Computed values

PBEsol+D3(BJ) predicts that Cs2AgSbCl6 double perovskite [Fm-3m] has an effective mass of electrons of 0.35 m0.
SevenNet-l3i5 (machine-learned potential) gives O6Pb2Ti [C222] (remark: without LO-TO splitting) a highest Γ-point phonon frequency of 812 cm-1.
DFT-r2SCAN predicts that Zn3In2Te6 [P3m1] (remark: doubtful: it includes the strain energy of another functional's geometry) has an enthalpy of formation of -0.4 eV atom⁻¹.
DFT-PBE predicts that F6HfNi [Fm-3m] has a softest optical mode frequency at q = 0 (negative if unstable) of -25.01 cm-1.
DFT-PBEsol gives Be3Se4Zn [R3m] (at the lattice parameters of Be3ZnS4) an average nearest-neighbor distance of 2.124 angstrom and a ⟨d_NN⟩ (Se site, 4-fold coordination) of 2.159 angstrom.
DFT-PBEsol predicts that Ge3N4 [I-43d] (uniaxial strain ε = +2.4% along [110]) has an effective mass of electrons of 0.20 m0.
DFT-HSE06 predicts that Na2NiO4Ti [P2/m] (under biaxial strain of -0.75% in the (100) plane) has a calculated energy band gap of 2.8 eV.
DFT-PBE predicts that MgO2Zn [R-3m] (sheared by +3.6% between the [11-20] and [1-100] axes) has an effective mass of electrons of 0.27 m0.